First-principles data

Compound; Space group; System; Method; Remark; Result
magnesium aluminum oxide spinel; Fd-3m; Pd_i defect; r²SCAN; the guest may have taken a host atom's site; Pd–O nearest-neighbour bond length for charge +4 1.98 angstrom
tetragonal lead titanium oxide; P4mm; Pd_Ti defect; HSE; this charge state isn't settled; "Pd–O nearest-neighbour bond length for charge +1 1.89 angstrom; displacement of Pd from the lattice site in charge state +1 0.43 angstrom"
MgZnO2; Pmc21; Pd_Zn defect, an ordered alloy; HSE; -; "Pd–O nearest-neighbour bond length for charge +2 1.99 angstrom; displacement of Pd from the lattice site in charge state +2 0.29 angstrom; Pd–O nearest-neighbour bond length for charge +1 2.03 angstrom; displacement of Pd from the lattice site in charge state +1 0.07 angstrom; Pd–O nearest-neighbour bond length for charge 0 2.12 angstrom; displacement of Pd from the lattice site in charge state 0 0.15 angstrom"
HZO; Cmmm; Pd_i defect; r²SCAN; -; "Pd–O nearest-neighbour bond length for charge +2 1.98 angstrom; Pd–O nearest-neighbour bond length for charge 0 2.20 angstrom; Pd–O nearest-neighbour bond length for charge -2 2.23 angstrom"